First-principles data

| Formula | Symmetry | System | Method | Result |
|---|---|---|---|---|
| Co2Ag2Cu | R3m | (11-20) surface, 8.0 Å film | EAM (force field) | E_surf 1.3 J/m² |
| monoclinic FeAl5 | P2_1/m | neutral aluminum vacancy (VAl) (site 4 of 4), 36 atoms per supercell | r2SCAN | mean outward relaxation of the nearest neighbours around the defect -0.046 Å; maximum change in position of a host atom 0.226 Å |
| trigonal Lu2O2Se | P-3m1 | - | HSE06 | theoretical lowest direct bandgap 3.151 eV |
| Y3GaO | Pm-3m | neutral Ga-on-Y antisite, 40-atom cell, from the pure elements | PET-OMAD-S (machine-learned potential) | ΔE_f 1.2 eV |